Q: What does PBEsol + dilute-defect thermodynamics give for Ru$_{2}$Si (ruthenium silicide) [Pnma, no. 62] (0.2 at.% Si-rich) (remark: the same calculation in r2SCAN missed its lab check on diffusion in compounds)?
A: The apparent activation energy for a-axis diffusion by the Ru vacancy mechanism at 300 °C, vacancy formation plus migration is 3.26 eV and the apparent activation energy for a-axis diffusion by the Si vacancy mechanism at 300 °C, vacancy formation plus migration is 5.92 eV.